First-principles data

Calculations on an O atom (bonded to 1 In, 2 Ga and 1 Zn; to 1 In, 1 Ga and 1 Zn without the defect; 3.55 Å from the defect) at an O vacancy (charge 0; the missing O was bonded to 1 In, 1 Ga and 2 Zn; nearest metals Zn at 1.4 Å, Zn at 1.7 Å, In at 2.3 Å, Ga at 2.7 Å and Ga at 3.1 Å) in amorphous InGaZnO4 generated with a cooling rate of 3 K/ps with r2SCAN (remark: such values missed their lab check; a learned potential made the glass; includes a lasting rearrangement of the glass) yield a ¹⁷O NMR quadrupolar coupling parameter C_Q of -2.48 MHz and an asymmetry parameter η of the electric field gradient tensor of 0.37.